DFT results

Q: What does r²SCAN+rVV10 give for a neutral In vacancy (site 1 of 3) in ScIn6AlN8 (C2/m) (32-atom cell)?
A: The net spin moment of the cell is 2.938 μB and the largest spin moment on one atom is 0.413 μB.

Task: estimate the DFT (r2SCAN) result for Au1 Ba1 Ni1 P1(100) (P4/nmm, tetragonal) (film thickness 5.8 Å).
Answer: density of states within about 0.2 eV of the Fermi level 0.489 states/eV per atom